{"formula": "IGZO", "sg": "P2/m, no. 10", "case": "Oᵢ–Mg_{Zn}, Ga and Zn ordered in rows, charge +1, spin 1/2, about Cs symmetry, nucleus: Ga with 5 O at 1.86 to 2.21 Å, 3.57 Å from the atom with the most spin, mean of 2 alike", "xc": "DFT-HSE06", "remark": "the isotropic part lacks core polarization", "smallest-magnitude principal value of the ⁶⁹Ga hyperfine tensor [MHz]": -3.77, "middle principal value of A(⁶⁹Ga) by magnitude [MHz]": -4.70, "largest-magnitude principal value of the ⁶⁹Ga hyperfine tensor [MHz]": -4.73}
{"formula": "gaseous ZrCl2I⁻", "case": "triplet, anion of: dichloroiodozirconium", "xc": "ωB97X-D3(BJ)", "remark": "a ground state's spin is unsure", "Hirshfeld charge of the zirconium atom [e]": 0.10, "Hirshfeld charge on each Cl atom [e]": -0.35, "Hirshfeld charge of the iodine atom [e]": -0.40, "Hirshfeld spin population on the Zr atom": 1.80, "Hirshfeld atomic spin population of each Cl": 0.04, "Hirshfeld spin population on the I atom": 0.11}
{"formula": "isolated neutral Fe–Xe atom pair", "case": "different orbitals for different spins, lowest state found", "xc": "scalar-relativistic LDA", "remark": "unlike r2SCAN's", "number of spin-up minus spin-down electrons with the atoms 2 Å apart": 2}
{"formula": "GaP(001)-(2×2), H-covered", "case": "reaction PH3(g) + H* → PH2* + H2(g) (exchange with a surface group; the molecule's H atom bonds to the surface group's H atom, and the rest of the molecule stays on the surface) at a surface P atom, one H per dimer, 1.18 nm² cell", "xc": "transition-state theory on RPBE//r2SCAN+rVV10", "remark": "not checked against measurements", "log10 of the rate in s⁻¹ per unoccupied site for gas-phase reactant at 1 Torr crossing the barrier at 400 °C": -12.6, "log10 of the rate in s⁻¹ per unoccupied site for gas-phase reactant at 1 Torr crossing the barrier at 550 °C": -9.9, "log10 of the rate in s⁻¹ per unoccupied site for gas-phase reactant at 1 Torr crossing the barrier at 700 °C": -7.9}
{"formula": "[CrF₅(H₂O)]2− in water", "case": "six-coordinate octahedral, total spin 3/2", "xc": "B3LYP-D4/C-PCM with no outer waters", "max. harmonic vib. freq. [1/cm]": 3809}
{"formula": "Nb5Ga13", "sg": "Cmmm", "case": "r2SCAN structure, axes c < a < b", "xc": "LAK", "ballistic conductance per unit area across the (001) plane [×10¹⁵ S/m²]": 0.321, "ballistic conductance per unit area across the (100) plane [×10¹⁵ S/m²]": 0.280, "ballistic conductance per unit area across the (010) plane [×10¹⁵ S/m²]": 0.165, "ballistic conductance per unit area across the (110) plane [×10¹⁵ S/m²]": 0.280, "ballistic conductance per unit area across the (101) plane [×10¹⁵ S/m²]": 0.293, "ballistic conductance per unit area across the (011) plane [×10¹⁵ S/m²]": 0.320}
{"formula": "an isolated pair of neutral Zn and La atoms", "case": "lowest electronic state found, head-on collision, by centre-of-mass energy", "xc": "scalar-relativistic r2SCAN", "remark": "not checked against measurements", "minimum internuclear distance at a collision energy of 300 eV [Å]": 0.882, "minimum internuclear distance at a collision energy of 1000 eV [Å]": 0.650, "minimum internuclear distance at a collision energy of 3000 eV [Å]": 0.4631}
{"formula": "the Σ13 (320)[001] symmetric tilt grain boundary in rock-salt HfN", "xc": "r2SCAN + Landauer transport", "remark": "this method missed its lab check on pure metals' clean boundaries; may not be converged", "specific resistance [fΩ m²]": 1.02, "average electron reflection coefficient [%]": 53.9, "conductance per area from the Landauer formula [×10¹⁵ S/m²]": 0.5266}